HISS run on pentacopper silicide (P-62m, no. 189), neutral missing Cu atom (next to 9 Cu and 3 Si), 36-atom cell finished: N(E) within ~0.4 eV of E_F = 0.242 states/eV per atom
DFT (LDA) run on Ti3Hf4C2N5 (R3m, no. 160) finished: N(E) within ~0.4 eV of E_F = 0.309 states/eV per atom
DFT-PBEsol run on dinickel germanide (P63/mmc, no. 194), Mn substituting for Ge, 1 in 12 finished: N(E) within ~0.4 eV of E_F = 0.588 states/eV per atom, spin polarization near the Fermi level = 0.59 %, M_tot per cell = 4.629 μ_B, largest atomic spin magnetic moment = 3.402 μ_B
DFT-r2SCAN run on Hf6PtSe2 (P31m), I substituting for Se, 1 in 12 finished: N(E) within ~0.4 eV of E_F = 0.541 states/eV per atom
DFT-HSE06 run on AgFr2F6 (Fm-3m, no. 225) (remark: doubtful: a missing or small moment may come from starting with too little spin, or none) finished: N(E) within ~0.4 eV of E_F = 0.607 states/eV per atom
SOGGA run on rock-salt scandium monosulfide, Na substituting for Sc, 1 in 16 finished: N(E) within ~0.4 eV of E_F = 0.472 states/eV per atom
r2SCAN+SOC run on Zr5NiSb3 (P63/mcm), Co substituting for Ni, 25% Co finished: N(E) within ~0.4 eV of E_F = 0.636 states/eV per atom
DFT-HSE06 run on gamma′-Ni3Al (Pm-3m), Cu substituting for Al, 1 in 8 finished: N(E) within ~0.4 eV of E_F = 0.265 states/eV per atom, spin polarization near the Fermi level = -18.76 %, M_tot per cell = 9.947 μ_B, largest atomic spin magnetic moment = 0.549 μ_B
DFT-PBEsol run on Heusler SnPd2Sc, Ta substituting for Sc, 1 in 8 finished: N(E) within ~0.4 eV of E_F = 0.461 states/eV per atom
optB88-vdW run on Sn2Ge3C (Cm, no. 8), Ga substituting for Ge (next to 1 Ge and 3 Sn), 1 in 18 finished: N(E) within ~0.4 eV of E_F = 0.106 states/eV per atom
r2SCAN+SOC run on VNb3Ta2N6 (P-6m2, no. 187), W substituting for Nb (site 2 of 2), 1 in 12 finished: N(E) within ~0.4 eV of E_F = 0.225 states/eV per atom
DFT-r2SCAN run on ordered Mg1.5Zn0.5IrSi (P3m1, no. 156), neutral missing Ir atom (site 2 of 2), 32-atom cell (remark: doubtful) finished: N(E) within ~0.4 eV of E_F = 0.172 states/eV per atom
rev-vdW-DF2 run on damiaoite (In2Pt) finished: N(E) within ~0.4 eV of E_F = 0.403 states/eV per atom
DFT-HSE06 run on Pt4Ti3Si4 (C2/m, no. 12), neutral Pt interstitial, 33-atom cell finished: N(E) within ~0.4 eV of E_F = 0.351 states/eV per atom
AM05 run on β-zirconium monosilicide finished: N(E) within ~0.4 eV of E_F = 0.347 states/eV per atom
DFT-r2SCAN run on Cu2CaO3 (Pmmn, no. 59), Sc substituting for Cu, 25% Sc (remark: doubtful) finished: N(E) within ~0.4 eV of E_F = 0.243 states/eV per atom
mBEEF run on HfZr4N5 (I4/mmm) finished: N(E) within ~0.4 eV of E_F = 0.315 states/eV per atom
DFT-PBEsol run on Fe4VTa (F-43m, no. 216), Ru substituting for Fe, 1 in 16 (remark: doubtful) finished: N(E) within ~0.4 eV of E_F = 1.362 states/eV per atom, spin polarization near the Fermi level = -3.43 %, M_tot per cell = 10.96 μ_B, largest atomic spin magnetic moment = 1.057 μ_B
DFT-PBEsol run on Ag2MgTeSe4 (Imma, no. 74), neutral missing Mg atom, 32-atom cell finished: N(E) within ~0.4 eV of E_F = 0.389 states/eV per atom
DFT-PBEsol run on ZnAuGe (F-43m, no. 216) finished: N(E) within ~0.4 eV of E_F = 0.275 states/eV per atom
DFT-r2SCAN run on W5Ta2Ti (I4/mmm, no. 139), Mn substituting for Ti, 1 in 4 finished: N(E) within ~0.4 eV of E_F = 0.672 states/eV per atom
DFT (LDA) run on Rh3Ru2OsBa3P6 (F222, no. 22) finished: N(E) within ~0.4 eV of E_F = 0.411 states/eV per atom
DFT-PBEsol run on Ti3V5Cr16 (P-43m) finished: N(E) within ~0.4 eV of E_F = 0.988 states/eV per atom, mixing enthalpy with respect to Fd-3m TiCr2 and Fd-3m VCr2 = -8.262 meV/atom
AM05 run on MoNb2TaC2 (P3m1, no. 156), Sn substituting for Ta, 1 in 4 finished: N(E) within ~0.4 eV of E_F = 0.386 states/eV per atom
DFT-HSE06 run on beta-niobium subcarbide (P-31m, no. 162), Bi substituting for Nb, 1 in 18 finished: N(E) within ~0.4 eV of E_F = 0.347 states/eV per atom
MS2 run on TiCuAl4 (I4/mmm) finished: N(E) within ~0.4 eV of E_F = 0.727 states/eV per atom
DFT-r2SCAN run on ZnAg4Pd5 (P4/mmm, no. 123), neutral missing Ag atom (site 2 of 2), 40-atom cell finished: N(E) within ~0.4 eV of E_F = 0.429 states/eV per atom
DFT-HSE06 run on ordered MgHf0.5Zr0.5Rh2 (P4/mmm, no. 123), Y substituting for Hf, 1 in 4 finished: N(E) within ~0.4 eV of E_F = 0.182 states/eV per atom
DFT-r2SCAN run on Sn3AlLa4 (Pmm2, no. 25), neutral missing La atom (next to 7 Sn), 32-atom cell finished: N(E) within ~0.4 eV of E_F = 0.774 states/eV per atom
DFT-r2SCAN run on Al4NiPt2Ru (I4/mmm, no. 139), Ag substituting for Ni, 1 in 4 finished: N(E) within ~0.4 eV of E_F = 0.313 states/eV per atom
DFT-r2SCAN run on Co3PtNi2 (I41/amd) finished: N(E) within ~0.4 eV of E_F = 0.809 states/eV per atom, spin polarization near the Fermi level = -68.50 %, Hill-averaged shear modulus G_H = 108.0 GPa, Hill Young's modulus E_H = 279.0 GPa, single-crystal elastic constant C11 = 313.4 GPa, single-crystal elastic constant C12 = 149.9 GPa
r2SCAN+rVV10+SOC run on CuPt7 (Fm-3m, no. 225) finished: N(E) within ~0.4 eV of E_F = 1.068 states/eV per atom